Experimentally, unstrained S (orthorhombic, Fddd) has a band gap of 2.6 eV. GW (G0W0 from PBE) gives S in P3_221 ((0001) biaxial strain, ε = +1.5%) a theoretical electronic band gap of 3.42 eV. In experiments on Si0.5Ge0.5 (alloy, amorphous), the optical gap is 1.45 eV (film, hydrogenated a-Si,Ge:H, about 50 at.% Ge, glow discharge, Tauc plot). DFT (r2SCAN) predicts that SiGe in P3m1 has a theoretical electronic band gap of 0.67 eV. GW (G0W0 from PBE) gives indium aluminum nitride (In2AlN3) in Immm a theoretical electronic band gap of 1.70 eV. SCAN gives iron gallium telluride (FeGa2Te4) in P-42m a theoretical electronic band gap of 0.30 eV. HSE06@PBE predicts that In6P5As in Cm (-1% uniaxial strain along [001]) has a theoretical electronic band gap of 1.17 eV. DFT-PBEsol gives the Ba-Zr-Pt compound BaZrPt4 in F-43m a theoretical electronic band gap of 0.00 eV. DFT-PBEsol gives Ga2In4As3Sb3 in Amm2 (sheared by +2.25% between the [100] and [010] axes) a theoretical electronic band gap of 0.00 eV. PBE0@PBE gives Ge2SiN4 in Imma a theoretical electronic band gap of 4.29 eV. GW (G0W0 from PBE) predicts that GeSi7 in P-43m (-1% [111] uniaxial strain) has a theoretical electronic band gap of 0.78 eV. Measurements on SrRuO3 (phase not stated) find a band gap of 0 eV (metallic, no gap). WC predicts that SrRuO3 in P4/mmm has a theoretical electronic band gap of 0.00 eV. Measurements on ZrSe2 (1T, P-3m1) find a band gap of 1.1 eV. AM05 gives zirconium selenide (ZrSe2) in P4_2/nmc a theoretical electronic band gap of 0.38 eV. DFT-PBE gives TiF in F-43m (at 10 GPa) a theoretical electronic band gap of 0.00 eV. hybrid DFT (HSE06) gives scandium copper indium oxide (ScCu2InO4) in P-3m1 ((0001) biaxial strain, ε = -3%) a theoretical electronic band gap of 2.14 eV. DFT-PBE gives tin hydride (SnH) in P4_2/mmc a theoretical electronic band gap of 0.00 eV. WC predicts that Al2MgCGe in P3m1 (+1.2% [0001] uniaxial strain) has a theoretical electronic band gap of 0.00 eV. DFT-PBEsol predicts that the Ti-Zr-Al compound Ti2Zr3Al in R32 has a theoretical electronic band gap of 0.00 eV.